We ran PBEsol+SOC on the (100) surface plane of VAgSrTe3 in P21/m (7.6 Å film) and found that its total magnetic moment per atom is 0.3 μ_B/atom.

When Hf3PdCu2Zn3 in P-62m is calculated with optB86b-vdW, the DOS near E_F (about ±0.4 eV) is 0.672 states/eV per atom.

When Ga6Ti5Hf in Immm is calculated with GGA-PBEsol, the mean atomic volume is 16 Å³ per atom.

We ran HSE on the (11-20) surface of Zr2TiVN4 in R3m (4.6 Å film) and found that its computed band-gap energy is 0.0 eV.